Simulation summary

Crystal & Space group & Case & Theory & Remark & Result \\
\hline
(101̄0) HfSnS₂ surface & R3̄m & t_film = 10.0 Å & GGA-PBEsol & - & surface formation energy 0.99 J/m² \\
V₃Cr₂Al₂ & R3̄m & neutral point defect Al_V (next to 6 Al, 4 Cr and 4 V), supercell of 28 atoms & GGA-PBEsol & - & avg. 1NN radial relaxation around the defect (+ outward, − inward) 0.020 Å; maximum displacement of a host atom from its unrelaxed position 0.093 Å \\
(010) CdHg₄ZnS₆ surface & Cm & t_film = 6.1 Å & r2SCAN+SOC & - & electron affinity 4.39 eV \\
BaAgVTe₃ & P2₁/m & - & GGA-PBEsol & without LO-TO splitting & highest-frequency Γ mode without LO–TO splitting 208 1/cm \\
Ru5CoAl6 & P4/mmm & neutral Co-on-Ru antisite (site 2 of 3), 24-atom cell, from the pure elements & MACE-MPA-0 (machine-learned potential) & - & E_f 0.22 eV \\
LaNi₃Zn₂ & - & (110) film, ~12 Å thick, indexed on the ordered crystal's axes & MS-B86bl & - & calculated bandgap 0.00 eV \\
MnSe & P63mc & (10-10) surface, 3.6 Å film & r2SCAN+SOC & not the ground state & ionization potential (IP) 4.67 eV \\
Sr₂Te₅Se & Cmm2 & - & r2SCAN meta-GGA & - & directionally averaged hole effective mass (harmonic mean) 1.045 m_e; median optical excitation energy 3.123 eV; excess enthalpy over a mechanical mixture of P4̄21m SrTe₃ and P4̄21m SrSe₃ 31.51 meV per atom \\
(100) YFeF₆ surface & C2/m & t_film = 13.1 Å & HISS & - & calculated bandgap 4.59 eV \\
Ba5Ta4O15 & P-3m1 & Cs substituting for Ba (site 1 of 3), 1 in 5 & DFT-LDA & doubtful & net μ_spin per cell 0.477 μ_B; largest local spin magnetic moment μ_spin 0.050 μ_B \\
Co₂Zn₂Ga & P4/mbm & - & PET-OMat-S (machine-learned potential) & - & compression modulus 127 GPa \\
CaCu₂Ge & P6₃/mmc & - & HSEsol & - & electronic density of states near the Fermi level (within about 0.2 eV) 0.274 states/eV per atom \\
Al2V2O7 & C2/c & (001) surface, 9.7 Å film & MGGAC & - & ionization potential (IP) 6.00 eV \\
AgPtAu₂Al₄ & P2₁ & - & r2SCAN+SOC & doubtful: it includes the strain energy of another functional's geometry & ΔE_f -0.49 eV/atom \\
FeCo₅ & P4/mmm & - & r2SCAN meta-GGA & - & average volume per atom 11.0 Å³ per atom \\
CaPtAl & Pbcm & (010) surface, 15.1 Å film & r2SCAN+SOC & doubtful: it includes the strain energy of another functional's geometry & surface formation energy 1.41 J/m² \\
Zr₅Pb₃P & P6₃/mcm & - & r2SCAN+rVV10 & - & electronic density of states near the Fermi level (within about 0.4 eV) 0.506 states/eV per atom \\
Ag₃SiTe₄ & Pmn2₁ & neutral point defect v_Ag (site 1 of 2), supercell of 32 atoms & rMS-RPBEl & - & electronic density of states near the Fermi level (within about 0.4 eV) 0.561 states/eV per atom \\
beta-W-type Nb₃In & - & point defect Al_In, 1 of 8 replaced & r2SCAN+D3(BJ) & - & electronic density of states near the Fermi level (within about 0.4 eV) 1.209 states/eV per atom \\
MgTiN2 & R-3m & (11-20) surface, 10.5 Å film & GGA-PBEsol & - & ionization potential (IP) 4.11 eV \\
(101̄1) AlB2-type YB₂ surface & - & t_film = 20.5 Å & GGA-PBEsol & - & electronic density of states near the Fermi level (within about 0.2 eV) 0.326 states/eV per atom \\
Mg₄Rh₂AuCu & R3̄m & neutral point defect v_Mg (8-fold site), 32-site supercell, all Δμ = 0 relative to the elemental phases & r2SCAN+SOC & doubtful: it includes the strain energy of another functional's geometry & E_f 2.32 eV \\
Y₂NiSi₂ & - & (001) film, ~9 Å thick, indexed on the ordered crystal's axes & MS0 & - & electronic density of states near the Fermi level (within about 0.2 eV) 0.390 states/eV per atom \\
MgTaRh₂ & P4/mmm & - & PBEsol+SOC & - & elastic Debye temperature θ_D 300.2 K \\